compound, symmetry, method, result
SnAu6Ba2Sb, C2/m, r2SCAN, "ε″ (interband, 3 eV) 7.6; ε″ (interband, 5 eV) 4.9"
Y2C2F, C2/c, r2SCAN, "ε″ (interband, 3 eV) 5.5; ε″ (interband, 5 eV) 5.2"
Al3Pd4Sc, R-3m, r2SCAN, "ε″ (interband, 0.5 eV) 51; ε″ (interband, 0.75 eV) 22; ε″ (interband, 1 eV) 16; ε″ (interband, 1.25 eV) 13; ε″ (interband, 1.5 eV) 12; ε″ (interband, 2 eV) 13"
Ca2MgIn3, Fmmm, r2SCAN, "ε″ (interband, 3 eV) 12; ε″ (interband, 5 eV) 3.9"